| Formula | Symmetry | Method | Mean Bader atomic volume of cobalt [Å3] | Mean Bader atomic volume of oxygen [Å3] |
|---|---|---|---|---|
| monoclinic cobalt dioxide | C2/m, no. 12 | r²SCAN+U+rVV10 | 6.7 | 11.5 |